the Si-terminated C49-TiSi2(021) slab (cell edges a < c < b) with adsorbed CH2C was studied in optB88-vdW//rev-vdW-DF2 (remark: the same calculation in rev-vdW-DF2 missed its lab check), where its formation energy (against CH4(g) and H2(g)) equals 2.17 eV.
Within optB88-vdW//rev-vdW-DF2, adsorbed CH on the Ni-terminated (100) surface of δ-Ni2Si (axis convention b < a < c) (remark: the same calculation in rev-vdW-DF2 missed its lab check) is found to have a formation energy (against CH4(g) and H2(g)) of 1.56 eV.
Within rev-vdW-DF2, SiH2SiH2 adsorbed on the Si-precovered (12.8 nm⁻²), Co/Si-terminated (100) surface of CoSi (supercell area of 1.17 nm²) (remark: this method missed its lab check on clean surfaces; the surface itself rearranges) is found to have a formation energy (against SiH4(g) and H2(g)) of -0.79 eV and a change in adsorption energy from the clean surface (positive if weaker) of 1.37 eV.
a single H trapped at an O vacancy in amorphous In–Zn–O with an In:Zn cation ratio of 2:1 (mean over 6 sites with 3 In around the site, Fermi level at the conduction band minimum, against ½O2 and ½H2) was studied in HSE (remark: a learned potential made the glass; not checked against measurements; some of its traps are shallow in r2SCAN, and may ionise in a larger cell), where its formation energy (charge -1) equals 4.21 eV.
Within RPBE//rev-vdW-DF2, Ru(CH3C(CH2)CHC(CH2)CH2)(EtCp) adsorbed on Ru(10-15) (remark: the same calculation in rev-vdW-DF2 missed its lab check) is found to have a formation energy (against Ru(s), CH4(g) and H2(g)) of 14.57 eV.
CH3CH(CH)OH on Co(0001) was studied in r²SCAN+rVV10//rev-vdW-DF2 (remark: the same calculation in rev-vdW-DF2 missed its lab check), where its formation energy (against CH4(g), H2O(g) and H2(g)) equals 2.74 eV.
Within optB88-vdW//rev-vdW-DF2, CH2CH2CH2C on Ir(211) (remark: the same calculation in rev-vdW-DF2 missed its lab check) is found to have a formation energy (against CH4(g) and H2(g)) of 2.02 eV.
CH2N(ads) on Al3Ti(110) with Al termination was studied in optB88-vdW//rev-vdW-DF2 (remark: the same calculation in rev-vdW-DF2 missed its lab check), where its formation energy (against CH4(g), NH3(g) and H2(g)) equals 0.44 eV.